DFT results

(Al2O3)0.256(ZnO)0.4(P2O5)0.184(B2O3)0.16 glass by r²SCAN+rVV10 (remark: a learned potential made the glass) → high-frequency dielectric constant 2.59, static relative permittivity 6.63
(SiO2)0.6(MgO)0.4 glass by r²SCAN+rVV10 (remark: a learned potential made the glass) → harmonic lattice specific heat CV at 100 K 0.275 kJ/(kg K), harmonic lattice specific heat CV at 150 K 0.446 kJ/(kg K), harmonic lattice specific heat CV at 200 K 0.587 kJ/(kg K), harmonic lattice specific heat CV at 250 K 0.700 kJ/(kg K), harmonic lattice specific heat CV at room temperature 0.791 kJ/(kg K), harmonic lattice specific heat CV at 400 K 0.924 kJ/(kg K)
amorphous Sn72Si28 oxide by r²SCAN+rVV10 (remark: a learned potential made the glass; this method failed its lab check; its conductivities tend to be low) → κAF(300 K) 0.619 W/mK, coefficient of thermal diffusivity at room temperature 0.284 mm²/s
Hf33.33O66.67 glass (at.%), Ru interstitial (Ru_i), site-averaged, EF at VBM, referenced to hcp Ru by r2SCAN (remark: the same calculation in HSE06 failed its lab check; a learned potential made the glass) → ΔHf of the defect, charge state +4 -3.41 eV, ΔHf of the defect, charge state +3 -2.67 eV, ΔHf of the defect, charge state +2 -1.27 eV, ΔHf of the defect, charge state +1 1.12 eV, ΔHf of the defect, charge state 0 3.75 eV
(SiO2)0.596(MgO)0.34(Al2O3)0.064 glass by r²SCAN+rVV10 (remark: a learned potential made the glass) → mass per unit volume 2.69 g/cm³
(Al2O3)0.456(SiO2)0.4(Y2O3)0.144 glass by r2SCAN (remark: a learned potential made the glass) → per-atom formation energy -3.192 eV per atom
amorphous Ge31Sb31Se38 by r²SCAN+rVV10 (remark: a learned potential made the glass) → harmonic lattice specific heat CV at 100 K 0.202 kJ/(kg K), harmonic lattice specific heat CV at 150 K 0.236 kJ/(kg K), harmonic lattice specific heat CV at 200 K 0.252 kJ/(kg K), harmonic lattice specific heat CV at 250 K 0.260 kJ/(kg K), harmonic lattice specific heat CV at room temperature 0.265 kJ/(kg K), harmonic lattice specific heat CV at 400 K 0.270 kJ/(kg K)
glassy Zr69W19B7P5 by r2SCAN (remark: a learned potential made the glass) → harmonic lattice specific heat CV at 100 K 0.165 kJ/(kg K), harmonic lattice specific heat CV at 150 K 0.199 kJ/(kg K), harmonic lattice specific heat CV at 200 K 0.217 kJ/(kg K), harmonic lattice specific heat CV at 250 K 0.226 kJ/(kg K), harmonic lattice specific heat CV at room temperature 0.232 kJ/(kg K), harmonic lattice specific heat CV at 400 K 0.239 kJ/(kg K)
Sb27Te50Se23 glass by r²SCAN+rVV10 (remark: a learned potential made the glass) → density (d) 5.659 g/cm³, Young modulus 20.235 GPa, mean coordination number 2.539, average bond length 2.798 Å, energy of formation ΔEf -0.030 eV per atom
(SnO2)0.81(GeO2)0.164(Ga2O3)0.026 glass by r²SCAN+rVV10 (remark: a learned potential made the glass) → average Born effective charge of Ga 3.03 e, average Born effective charge of Ge 3.66 e, average Born effective charge of O -2.03 e, average Born effective charge of Sn 4.13 e
Si0.62Sr0.38O0.861N0.506 glass by r²SCAN+rVV10 (remark: a learned potential made the glass) → harmonic lattice specific heat CV at 500 K 0.683 kJ/(kg K), harmonic lattice specific heat CV at 600 K 0.719 kJ/(kg K)
(SnO2)0.503(ZnO)0.38(In2O3)0.117 glass by r²SCAN with HSE06's shift (remark: a learned potential made the glass) → real part of the refractive index at 633 nm 2.087